First-principles data

rVV10 predicts that monoclinic ScSbSe3 in P2_1/m, #11 (ε_[100] = -2%, uniaxial) has an elastic strain energy of 2.314 meV atom⁻¹ and a uniaxial stress (tension positive) of -1.371 GPa.
DFT (PBEsol) gives tetragonal Sc4HfAg in P4/mmm, #123 a resistivity–mean free path product in the basal plane of 10.89 10⁻¹⁶ Ω m², a ρλ product along [001] of 18.10 10⁻¹⁶ Ω m², an isotropic Poisson ratio (VRH) of 0.294, a longitudinal wave speed cL in a polycrystal of 4.391 km s⁻¹, a vt (polycrystal) of 2.372 km s⁻¹ and a Debye temperature derived from elastic moduli of 282.1 K.
DFT (r2SCAN) predicts that SnSiO4 in Cmmm has a lowest optical-branch frequency at the BZ center (negative for an imaginary mode) of 149.3 1/cm, an orientation-averaged phonon thermal conductivity at 300 K of 30.95 W/mK and a κl,avg (300 K, no isotope scattering) of 32.23 W/mK.
GW (G0W0@r²SCAN) predicts that trigonal SrZnCdF6 in P312, #149 has a calculated energy gap of 8.0 eV.
DFT (PBEsol) gives monoclinic Cu2CoCrO4 in C2/m, #12 (ε_biax = +1.2% in the (001) plane) a volume of 10 Å³/atom.
DFT (r2SCAN) predicts that Ga4Te3Se3 in P1 has a volume of 29 Å³/atom.
DFT (r2SCAN) gives cubic Zr6CuIn in Pm-3, #200 a mass density of 7.098 g/cm3, an average distance from each atom to its closest neighbor of 2.804 Å, a unit cell dimension a of 5.537 Å and an average distance from the Cu site to its 12 nearest neighbors of 3.082 Å.
DD-RSH-CAM predicts that orthorhombic Mg2ZnCdPt2O8 in Imm2, #44 (ε_[010] = -1%, uniaxial) has a calculated smallest valence-to-conduction band gap at the same k-point of 3.998 eV.
PET-MAD-S 1.6 (machine-learned potential) predicts that rhombohedral BiAlO3 (applied [1-100]–[11-20] shear of +6.75%) has an elastic strain energy of 15.78 meV atom⁻¹ and a stress in shear of 6.761 GPa.
hybrid DFT (HSE06) predicts that trigonal Ta2ZrWC2 in P3m1, #156 has an average DOS within approximately ±0.2 eV of the Fermi level of 0.137 states/eV per atom.
DFT (r2SCAN) gives rhombohedral MgHgS2 in R-3m, #166 (remark: without LO-TO splitting) a highest optical phonon frequency at Γ of 389 1/cm.
r²SCAN-L predicts that orthorhombic ScIrGa2 in Cmcm, #63 has an average DOS within approximately ±0.2 eV of the Fermi level of 0.594 states/eV per atom.
hybrid DFT (HSE06) predicts that monoclinic Sc2InGaN4 in Pm, #6 has a lowest optical-branch frequency at the BZ center (negative for an imaginary mode) of 111.1 1/cm.
DFT (PBEsol) predicts that cubic ZrRhSb in F-43m, #216 (+1.5% (110) biaxial strain, out-of-plane dimension fixed) has a calculated energy gap of 1.1 eV.
SevenNet-0 (machine-learned potential) gives rhombohedral MgHgO2 in R-3m, #166 a volume of 14 Å³/atom.
MGGAC predicts that orthorhombic KNaC2N2 in Pmc2_1, #26 (remark: doubtful) has an average electron effective mass of 1.97 mₑ.